First-principles data

crystal & case & functional & remark & net GPC (Ru, 100 °C) [atoms/nm²] \\
\hline
thermal ALD recipe for Ru on Ru(10-15) that doses Ru(acac)2(CO)2, O3 and H2 in that order & doses: 10 Pa for 2 s then 100 Pa for 10 s then 100 Pa for 10 s, with 5 s purges, acac: acetylacetonate & a mean-field microkinetic model on rev-vdW-DF2 (worse than guessing on published processes) & this model missed its lab check; every site acts as a step edge in the model; the precursor already loosens a ligand as it lands; the model has no sink for the precursor's carbon, so any that stays limits growth; no growth of Ru; that may be false, as this functional puts deposition too far uphill; not yet steady & 0.097 \\